We ran HSE06 on r2SCAN geometries on the O atom (of those within 4 Å) whose 1s level changes most at interstitial H (charge -1) in a-InGaZnO4 (low density, 4.75 g/cc) (remark: such values missed their lab check; a learned potential made the glass; some sites aren't minima in HSE06; some sites include a lasting rearrangement of the glass; most sites probably have a lower form) and found that its mean absolute nuclear quadrupole coupling constant C_Q of oxygen-17 across the 3 sites bonded to 2 indium and 2 gallium neighbours is 2.92 MHz, its size of the quadrupole coupling C_Q of ¹⁷O (mean over the 3 sites where it's bonded to 2 In, 1 Ga and 1 Zn) is 3.22 MHz, its mean absolute nuclear quadrupole coupling constant C_Q of oxygen-17 across the 4 sites bonded to 2 indium and 1 zinc neighbours is 4.57 MHz and its size of the quadrupole coupling C_Q of ¹⁷O (mean over the 7 sites where it's bonded to 1 In, 1 Ga and 1 Zn) is 4.65 MHz.